Computed values

formula, space group, system, functional, result
vacancy-ordered double perovskite Rb2PdBr6, Fm-3m, (111) surface, r²SCAN+rVV10, adsorption energy of CO by the try's functional -0.196 eV; length of the adsorbed CO's bond 1.125 Å
Na2MgBr4, Cmmm, (201) surface, r²SCAN+rVV10, adsorption energy of CO by the try's functional -0.397 eV; length of the adsorbed CO's bond 1.125 Å
F7HfSm(001) slab, P2_1, -, r2SCAN, adsorption energy of CO by the try's functional -0.353 eV; length of the adsorbed CO's bond 1.121 Å
Br5KSn2(001) slab, I4/mcm, -, r²SCAN+rVV10, adsorption energy of CO by the try's functional -0.25 eV
Cs4I5In(11-20) slab, R-3m, -, r²SCAN+rVV10, adsorption energy of CO by the try's functional -0.195 eV
AlCl4Sb2Se2(001) slab, P-1, slab: large, r²SCAN+rVV10, adsorption energy of CO by the try's functional -0.19 eV
CdF7HfRb(010) slab, Cmcm, -, r2SCAN, adsorption energy of CO by the try's functional -0.297 eV; length of the adsorbed CO's bond 1.124 Å
Br6HfMg(10-11) slab, R-3, -, r²SCAN+rVV10, adsorption energy of CO by the try's functional -0.154 eV; length of the adsorbed CO's bond 1.128 Å
Br6GdSb(001) slab, C2, -, r²SCAN+rVV10, adsorption energy of CO by the try's functional -0.088 eV; length of the adsorbed CO's bond 1.127 Å
AgBr6U(100) slab, C2, -, r²SCAN+rVV10, adsorption energy of CO by the try's functional -0.369 eV; length of the adsorbed CO's bond 1.125 Å